Computed values

Se vacancy in CdZn4Se5 [R3m] (site 3a at 0 0 0.64) was studied in DD-RSH-CAM, where its (0/2+) CTL above the VBM equals 0.66 eV and its (0/2+) CTL below the CBM equals 1.80 eV. Within HSE, an In vacancy complexed with Al substituting for Ga in IGZO [P2/m] (modeled as an ordered alloy) (remark: the host may rearrange around Al_Ga–v_In(0); Al_Ga–v_In can rearrange into a lower defect; the host may rearrange around v_In(0)) is found to have a binding energy Eb (EF at the VBM, positive means attraction) of 0.05 eV and a binding energy Eb (neutral pair from neutral constituents, positive means attraction) of 0.05 eV.